First-principles data

r2SCAN with HSE06 band edges run on ZnBeSe2 (I-42d) finished: p-type doping limit above the VBM = -0.52 eV, n-type doping limit (E_CBM − E_F) = 0.85 eV